Computed values

r2SCAN ΔSCF gives a Ga atom (with a share of the trapped electrons; neighbours O at 1.86, 1.89 and 1.91 Å; nearest metal Ga at 2.38 Å; 1.63 Å from the defect) at an O vacancy holding one H (charge -1; as H on metal; the missing O was bonded to 1 In and 2 Ga; nearest metals Ga at 1.4 Å, Ga at 1.6 Å, In at 2.4 Å, Ga at 2.8 Å and Ga at 3.4 Å) in In-Ga-O in the amorphous phase (In:Ga at. ratio 1:5) (remark: not checked against measurements; a learned potential made the glass; metals trap two of the electrons, and in HSE06 such forms are almost never as stable as charge +1; without the cell's charged background, about 0.2 eV higher per unit of positive charge) a core-level Ga 2p binding-energy shift (relative to its element's mean in the defect-free film) of -0.60 eV.